compound & system & functional & remark & ⁶⁷Zn NMR quadrupolar coupling parameter C_Q [MHz] \\
\hline
low-density a-InGaZnO$_4$ model with ρ = 5.53 g·cm⁻³ & Zn atom (bonded to 3 O and 1 H; to 3 O without the defect; 1.72 Å from the defect) at interstitial H (charge -1; as H on metal; nearest metals Zn at 1.7 Å, Zn at 1.7 Å, Ga at 3.3 Å, Zn at 3.5 Å and In at 3.7 Å) & HSE06 on r2SCAN geometries & such values missed their lab check; a learned potential made the glass; usually not the lowest form at this charge & -15.3 \\